* orthorhombic NbTaSi₄ (Amm2): GGA-PBEsol electronic DOS in a window of about ±0.2 eV centered on the Fermi energy 0.416 states/eV per atom
* tetragonal TaAg (P4/nmm): GGA-PBEsol electronic DOS in a window of about ±0.2 eV centered on the Fermi energy 0.823 states/eV per atom, average Fermi velocity 4.003 10⁵ m/s
* Ti2ZnSn (Pmmm): r²SCAN+rVV10 electronic DOS in a window of about ±0.2 eV centered on the Fermi energy 0.668 states/eV per atom, average Fermi velocity 3.588 10⁵ m/s
* orthorhombic ZrNbFe₂ (Amm2): rSCAN electronic DOS in a window of about ±0.2 eV centered on the Fermi energy 1.017 states/eV per atom, average Fermi velocity 2.475 10⁵ m/s
* monoclinic TaCu (C2/m): optB88-vdW electronic DOS in a window of about ±0.2 eV centered on the Fermi energy 0.683 states/eV per atom
* tetragonal SrNiSnH (P4/nmm), +2.4% (100) biaxial strain: vdW-DF2 electronic DOS in a window of about ±0.2 eV centered on the Fermi energy 0.344 states/eV per atom
* monoclinic SbGa₂AlN₄ (Pm): DFT-LDA (remark: doubtful) electronic DOS in a window of about ±0.2 eV centered on the Fermi energy 0.065 states/eV per atom
* cubic AuGa₃ (Pm-3n), at a pressure of 10 GPa: r²SCAN (remark: doubtful) electronic DOS in a window of about ±0.2 eV centered on the Fermi energy 0.353 states/eV per atom
* monoclinic Fe₃Ni₄ (C2/m): r²SCAN electronic DOS in a window of about ±0.2 eV centered on the Fermi energy 0.787 states/eV per atom, spin polarization near the Fermi level -62.94 %, maximum atom-resolved spin moment 3.003 μB
* ilmenite CoMnO₃, +1.6% (0001) biaxial strain: GGA-PBEsol (remark: not the ground state) electronic DOS in a window of about ±0.2 eV centered on the Fermi energy 0.796 states/eV per atom, spin polarization near the Fermi level -56.84 %, maximum atom-resolved spin moment 2.779 μB, avg. in-plane stress (+ = tension) 4.911 GPa
* trigonal Pb₃Si₅ (P3m1), +4.5% [11-20]/[1-100] shear strain: SCAN electronic DOS in a window of about ±0.2 eV centered on the Fermi energy 0.243 states/eV per atom
* MgAgAs-type LuAuSn, at a pressure of 2 GPa: GGA-PBEsol electronic DOS in a window of about ±0.2 eV centered on the Fermi energy 0.066 states/eV per atom
* Ta2GeO2, sheet: GGA-PBEsol electronic DOS in a window of about ±0.2 eV centered on the Fermi energy 0.581 states/eV per atom
* trigonal TaWN₂ (P3m1): GGA-PBE electronic DOS in a window of about ±0.2 eV centered on the Fermi energy 0.776 states/eV per atom, average Fermi velocity 2.667 10⁵ m/s
* trigonal ZrSiGe₂ (P3m1): GGA-PBEsol electronic DOS in a window of about ±0.2 eV centered on the Fermi energy 0.394 states/eV per atom, average Fermi velocity 2.029 10⁵ m/s
* PdMoTe4 (P-3m1): DFT-LDA electronic DOS in a window of about ±0.2 eV centered on the Fermi energy 0.667 states/eV per atom
* delta-AuSn (P63/mmc): r²SCAN electronic DOS in a window of about ±0.2 eV centered on the Fermi energy 0.307 states/eV per atom, average Fermi velocity 11.87 10⁵ m/s
* cubic LiCu (Pm-3m): PW91 electronic DOS in a window of about ±0.2 eV centered on the Fermi energy 0.304 states/eV per atom, average Fermi velocity 8.103 10⁵ m/s
* Na4MgCd (I422): GGA-PBEsol electronic DOS in a window of about ±0.2 eV centered on the Fermi energy 0.465 states/eV per atom
* B2 AlRh (Pm-3m): r²SCAN electronic DOS in a window of about ±0.2 eV centered on the Fermi energy 0.240 states/eV per atom, average Fermi velocity 5.954 10⁵ m/s, VRH shear modulus G 105.8 GPa, polycrystalline Young's modulus (Hill) 272.7 GPa, Poisson's ratio (Voigt–Reuss–Hill average) 0.288, polycrystalline P-wave velocity 6.601 km/s
* cubic Ni₂MnGa (Fm-3m), -0.5% (001) biaxial strain: GGA-PBE electronic DOS in a window of about ±0.2 eV centered on the Fermi energy 0.694 states/eV per atom, average Fermi velocity 4.168 10⁵ m/s, spin polarization near the Fermi level -32.89 %, maximum atom-resolved spin moment 3.299 μB, strain-induced change in total energy -0.033 meV atom⁻¹, avg. in-plane stress (+ = tension) 0.043 GPa; vs expt.: unstrained Ni2MnGa (Fm-3m): ordered moment 3.05 μB (for Mn, 220 K, powder neutron diffraction)
* hcp Mg (P63/mmc): GGA-PBEsol electronic DOS in a window of about ±0.2 eV centered on the Fermi energy 0.376 states/eV per atom
* Pt2Pd3RuSi3 (Pm), -1.5% uniaxial strain along [100]: GGA-PBE electronic DOS in a window of about ±0.2 eV centered on the Fermi energy 0.404 states/eV per atom
* tetragonal Ag₂Cu₂Al (I4mm): r²SCAN+rVV10 electronic DOS in a window of about ±0.2 eV centered on the Fermi energy 0.244 states/eV per atom
* TaMoSe₄, free-standing 2D crystal, in the TaMoS₄ lattice: GGA-PBEsol electronic DOS in a window of about ±0.2 eV centered on the Fermi energy 0.767 states/eV per atom
* cubic Ge₇C (P-43m): PBE+D2 electronic DOS in a window of about ±0.2 eV centered on the Fermi energy 0.095 states/eV per atom
* monoclinic RuPdNi₂Si₄ (Pm): GGA-PBEsol electronic DOS in a window of about ±0.2 eV centered on the Fermi energy 0.250 states/eV per atom
* cubic Ti₄C₃N (Pm-3m), +1.5% uniaxial deformation along [001]: GGA-PBEsol electronic DOS in a window of about ±0.2 eV centered on the Fermi energy 0.223 states/eV per atom, strain-induced change in total energy 3.418 meV atom⁻¹, σ (uniaxial, tension positive) 7.311 GPa
* orthorhombic NbTi₃Si₄ (Pmmm), +1.5% (100) biaxial strain: r²SCAN electronic DOS in a window of about ±0.2 eV centered on the Fermi energy 0.565 states/eV per atom
* face-centered cubic Pd: DFT-LDA electronic DOS in a window of about ±0.2 eV centered on the Fermi energy 2.242 states/eV per atom, average Fermi velocity 2.820 10⁵ m/s
* cubic PbVO₃: revPBE electronic DOS in a window of about ±0.2 eV centered on the Fermi energy 0.369 states/eV per atom, spin polarization near the Fermi level 39.47 %
* trigonal MoRu₂Ir₂Al₄ (P3m1), +3% uniaxial deformation along [0001]: DFT-LDA electronic DOS in a window of about ±0.2 eV centered on the Fermi energy 0.688 states/eV per atom, strain-induced change in total energy 4.430 meV atom⁻¹, σ (uniaxial, tension positive) 3.028 GPa